Cu3Ta3N (Fd-3m); r2SCAN; free-carrier plasma frequency 2.94 eV; vF,rms 3.03 ×10⁵ m/s; resistivity–mean free path product (ρλ) 18.9 ×10⁻¹⁶ Ω m²
Y2AgGa3 (P3m1); r2SCAN; free-carrier plasma frequency 2.52 eV; vF,rms 5.05 ×10⁵ m/s; resistivity–mean free path product (ρλ) 41.0 ×10⁻¹⁶ Ω m²; min. plasma freq. 1.49 eV; ħω_p (max) 2.90 eV; ρ0λ along the best axis 32.1 ×10⁻¹⁶ Ω m²
ordered Mg1.5Zn3.5Pd (R-3m); r2SCAN; free-carrier plasma frequency 5.64 eV; vF,rms 7.70 ×10⁵ m/s; resistivity–mean free path product (ρλ) 13.1 ×10⁻¹⁶ Ω m²; min. plasma freq. 5.40 eV; ħω_p (max) 6.09 eV; ρ0λ along the best axis 12.4 ×10⁻¹⁶ Ω m²
YMn6Co6 (Immm); r2SCAN; free-carrier plasma frequency 3.23 eV; vF,rms 2.83 ×10⁵ m/s; resistivity–mean free path product (ρλ) 15.6 ×10⁻¹⁶ Ω m²; min. plasma freq. 2.81 eV; ħω_p (max) 3.69 eV; ρ0λ along the best axis 12.1 ×10⁻¹⁶ Ω m²
AlZnMn2 (P4/mmm); r2SCAN; free-carrier plasma frequency 2.30 eV; vF,rms 2.21 ×10⁵ m/s; resistivity–mean free path product (ρλ) 26.3 ×10⁻¹⁶ Ω m²; min. plasma freq. 1.95 eV; ħω_p (max) 2.86 eV; ρ0λ along the best axis 20.1 ×10⁻¹⁶ Ω m²
ordered Sr0.5Ca0.5AgZn (P-3m1); r2SCAN; free-carrier plasma frequency 5.39 eV; vF,rms 7.09 ×10⁵ m/s; resistivity–mean free path product (ρλ) 13.4 ×10⁻¹⁶ Ω m²; min. plasma freq. 3.06 eV; ħω_p (max) 6.23 eV; ρ0λ along the best axis 10.4 ×10⁻¹⁶ Ω m²
IrSr3C4 (C2/m); r2SCAN; free-carrier plasma frequency 2.37 eV; vF,rms 3.76 ×10⁵ m/s; resistivity–mean free path product (ρλ) 34.2 ×10⁻¹⁶ Ω m²; min. plasma freq. 1.60 eV; ħω_p (max) 2.81 eV; ρ0λ along the best axis 24.9 ×10⁻¹⁶ Ω m²
Y4BBr6 (Pbam); r2SCAN+rVV10; free-carrier plasma frequency 1.49 eV; vF,rms 3.10 ×10⁵ m/s; resistivity–mean free path product (ρλ) 70.2 ×10⁻¹⁶ Ω m²; min. plasma freq. 0.48 eV; ħω_p (max) 2.49 eV; ρ0λ along the best axis 26.3 ×10⁻¹⁶ Ω m²